Calculated properties

Formula; Symmetry; Case; Theory; Remark; Result
hydrogen interstitial near the heterointerface of an amorphous HfO₂ film on amorphous InGaZnO₄; -; depth of 1.0 Å in amorphous InGaZnO₄ from interface 2, 1 O neighbor(s) in charge state +1, 1 Hf and 2 Zn neighbor(s) in charge state -1; HSE06; "one site in one model; shallow levels aren't counted"; Fermi-level-independent charge state in the band gap of amorphous InGaZnO₄ 1 e
an isolated pair of neutral Zr and Pd atoms; -; lowest electronic state found, classical scattering by the repulsive part of the potential, by centre-of-mass energy; scalar-relativistic r2SCAN; not checked against measurements; "σ_m at 100 eV 4.57 Å²; σ_m at 300 eV 3.03 Å²; σ_m at 1000 eV 1.77 Å²; σ_m at 3000 eV 0.942 Å²"
an adatom of Y on free-standing monolayer h-BN; -; -; r2SCAN+rVV10; a further charge may be stable; preferred charge state when the Fermi level lies at the middle of the band gap 0.00 e
gas-phase reaction of Ru(CO)₄ with H₂O giving the oxidative-addition product RuH(OH)(CO)₄; -; -; r2SCAN-D4//ωB97X-D3(BJ); the same calculation in ωB97M-V missed its lab check on activation energies; activation enthalpy at 298 K relative to the separated reactants on the singlet surface 63.9 kJ/mol
LiNi₂Si; Fm3̄m; -; PBEsol; -; unit-cell parameter a 5.4769 Å
Al3Sc; Pm-3m; dissolved Ag, rich limits set by the pure elements or spontaneous vacancies, ignoring other compounds; optB86b-vdW on r2SCAN geometries; the same calculation in r2SCAN missed its lab check; "Q (V_Al mechanism, equilibrium, Al-rich, from the most stable site) 2.56 eV; equilibrium activation energy for diffusion by the Al vacancy mechanism, relative to its most stable site (Sc-rich limit) 1.92 eV"
OH-terminated amorphous SiO₂ (4.1 OH nm⁻²); -; "reaction [C2H3O2]* + Hf(NMe2)4 → NMe2* + [C2H3O2]Hf(NMe2)3 (Hf(NMe2)4 = tetrakis(dimethylamido)hafnium) at a full inhibitor layer of acetic acid (bound by AcOH + OH* → C2H3O2* + H2O; 3.4 per nm²), less one molecule per cell,, simulation cell cross-section 1.45 nm²"; HSE06-D3(BJ)//r2SCAN+rVV10; "not checked against measurements; an unconfirmed saddle; one patch of a glass that a learned potential made; the slab has a lower form"; "transition-state energy relative to the separated reactants -0.49 eV; surface reaction barrier starting from the adsorbed state 0.40 eV"
Sr impurity replacing Hf at the 180° DW on (100) in the polar o-phase (Pca2_1) of HfO₂; -; tetragonal mode in phase across the wall, in-register polar layers, -2 charge state, defect position (0, 0, 0) in nonpolar parent cell units, one defect every 51 Å² of wall, non-crossing wall motion (O within its cation tetrahedron); HSE06 on r2SCAN+rVV10 geometries; "not checked against measurements; the fixed cell favours places midway through a step; depends on the cell's width; uncorrected for its images' field, which can attract the wall"; "highest overall energy barrier for domain-wall motion past the defect in the easier direction 0.500 eV; overall energy barrier for the domain wall to pass the defect, harder direction 0.507 eV"